First-principles data

* Sc2AlInN4 in Cm: GGA-PBE density 5.342 g/cm3, mean nearest-neighbour distance 2.173 Å, lattice parameter a 10.50 Å, unit cell dimension b 3.163 Å, c-axis lattice parameter 5.460 Å, interaxial angle β in the conventional cell 99.49 °
* intermetallic MnFeCo₂ in P4mm: MEAM (force field) (remark: without LO-TO splitting) highest Γ-point phonon frequency 257 cm^-1
* Ca₂PI in R-3m: LDA (remark: doubtful: it includes the strain energy of another functional's geometry) heat of formation -1.6 eV per atom
* hcp Sc, (10-11) face, 5.0 Å film: r²SCAN γ_surf 1.2 J/m2